Simulation summary

Task: estimate the r2SCAN result for the complex formed by a Si dopant on a Hf site and a F dopant on an O site (SiHf–FO) in ferroelectric orthorhombic HfO₂ (remark: some electrons of F_O–Si_Hf(-3) may be the host's own).
Answer: complex binding energy (positive means attraction) for (F_O-Si_Hf)³⁻ formed from F_O⁻ + Si_Hf²⁻ 0.96 eV

Task: estimate the r2SCAN with HSE06 band edges result for a Li interstitial (Liᵢ) in Be₂PN₃ (#36) (remark: further charges may be stable).
Answer: E(+/0) - E_VBM 5.20 eV and E_CBM - E(+/0) 1.13 eV